4H-carborundum, nearest-neighbor Ge_{Si}–Va_{Si} pair, both defect sites at hexagonal (h) Si positions, net magnetization 3 μB in charge state -1 and 2 μB in charge state -2, with charge state -2 in a metastable structure by r2SCAN meta-GGA (remark: the spin is unsure; the pair isn't bound at some charges; such values missed their lab check) → energy released on relaxing charge state -1 from the equilibrium geometry of charge state -2 to its own 0.31 eV, Huang-Rhys parameter for charge state -1, from the relaxed geometry of charge state -2 4.6, effective phonon frequency ħΩ for charge state -1 in the -1/-2 configuration coordinate diagram 59 meV, energy released on relaxing charge state -2 from the equilibrium geometry of charge state -1 to its own 0.30 eV, Huang-Rhys parameter for charge state -2, from the relaxed geometry of charge state -1 4.2, effective phonon frequency ħΩ for charge state -2 in the -1/-2 configuration coordinate diagram 61 meV
TaC (Fm-3m), in shear on (111) along [11-2], other stresses relaxed by RPBE (remark: not checked against measurements; in r2SCAN an instability sets in before the peak) → engineering shear strain γ_m corresponding to the stress maximum 45.5 %